DFT results

bare (110)-oriented molybdenum surface, surface Mo atom (bonded to 10 Mo, and to Cl and Hf of the adsorbate; 0.1 Å above the adsorbate-free surface's top heavy atom; one of 3 alike) beside the adsorbed product of the step HfCl4 → HfCl3* + Cl*, areal coverage of 0.89 per square nanometer by r²SCAN ΔSCF on r²SCAN+rVV10 geometries (remark: its lab check passed, but had no case like this; the product may have lower forms) -> Mo 3d5/2 BE (vs. EF, one-point calibration to experiment) 227.77 eV, binding energy offset of the molybdenum 3d5/2 photoemission peak from the substrate's own peak -0.12 eV, initial-state contribution to the substrate-referenced molybdenum 3d5/2 binding-energy shift -0.01 eV, Mo 3d5/2 XPS shift due to final-state effects, measured from the substrate's own peak -0.11 eV
bare (111)-oriented aluminum surface, Mo atom (in Cl3Mo; bonded to 3 Cl, and to 7 Al of the surface) of the adsorbed product of the step MoCl4* → MoCl3* + Cl* (earlier: MoCl5 dissociates at its bond to Cl), areal coverage of 0.91 per square nanometer by RPBE ΔSCF on r²SCAN+rVV10 geometries (remark: its lab check passed, but had no case like this; its calibration, in a metal, may not carry over; the product may have lower forms; less sure for a transition metal in a compound) -> Mo 3d5/2 BE (vs. EF, one-point calibration to experiment) 227.33 eV
Mo(110)/amorphous Al2O3/Mo(110) with an excess of 6.2 O atoms nm⁻², Mo atom (bonded to 2 O at 2.06 to 2.21 Å and 8 Mo at 2.61 to 3.29 Å; in the electrode's outer plane) in a stack by r²SCAN ΔSCF (remark: atoms' shifts narrowly missed their lab check; one small model of the interface; the stack has a lower, rebuilt form) -> Mo 3d5/2 BE (vs. EF, calibrated to one measured line) 228.33 eV, EB(Mo 3d) − mean EB(Mo 3d, electrode interior) 0.26 eV
bare Si(100), with buckled dimers (p(2×2)), Mo atom (in Cl2MoO; bonded to O and 2 Cl, and to Si of the surface) of reacted MoOCl4 (split into Cl2MoO (on Si) and 2 × Cl (on Si)), coverage 0.85 per nm² by PBEsol ΔSCF on r²SCAN+rVV10 geometries (remark: its lab check passed, but had no case like this; its calibration, in a metal, may not carry over; other products may be lower; less sure, as electrons probably drifted into a level that the hole pulls down; less sure for a transition metal in a compound) -> BE(Mo 3d5/2) relative to E_vac of the surface prior to adsorption (single-line experimental calibration) 234.02 eV
fluorinated (-111) surface of monoclinic HfO2 with 18.3 F atoms per nm², Mo atom (bonded to 2 O and 2 Cl, and to F of the surface) of intact adsorbed MoO2Cl2, areal coverage of 0.76 per square nanometer by r²SCAN ΔSCF on r²SCAN+rVV10 geometries (remark: its lab check passed, but had no case like this; the surface is metastable, as it has a lower form; its calibration, in a metal, may not carry over; a bond of the surface opens; less sure, as electrons probably drifted into a level that the hole pulls down; functionals disagree widely; less sure for a transition metal in a compound) -> BE(Mo 3d5/2) relative to E_vac of the surface prior to adsorption (single-line experimental calibration) 239.82 eV
monoclinic HfO2(010) between Mo(110) electrodes with 5.6 more O per nm², Mo atom (bonded to 10 Mo at 2.58 to 3.21 Å and 2 Hf at 3.18 to 3.65 Å; 2.0 Å from the defect's centre; in the electrode's outer plane) at an O vacancy (1.9 Å into the monoclinic HfO2(010) from the electrode's outer plane) in a stack by LAK ΔSCF on r²SCAN geometries (remark: atoms' shifts narrowly missed their lab check; one small model of the interface) -> Mo 3d5/2 BE (vs. EF, calibrated to one measured line) 227.75 eV, ΔEB(Mo 3d) relative to the electrode-interior average without the defect -0.43 eV